First-principles data

- Ga2AlTe3 [C2/m, #12], ε_[010] = -2.4%, uniaxial: r2SCAN+D3(BJ) E_strain 3.902 meV atom⁻¹, uniaxial stress (tension positive) -1.725 GPa